DFT (r2SCAN) predicts that monoclinic Pu<sub>2</sub>CuSi<sub>2</sub> (space group C2/m) has a free-carrier plasma frequency of 1.47 eV, an rms Fermi velocity ⟨v_F²⟩^(1/2) of 1.60 ×10⁵ m/s, a ρ<sub>0λ</sub> product of 43.1 ×10⁻¹⁶ Ω m², a lowest free-carrier plasma energy of 1.17 eV, a ħω_p (max) of 1.77 eV and a ρ × λ (best axis) of 28.6 ×10⁻¹⁶ Ω m².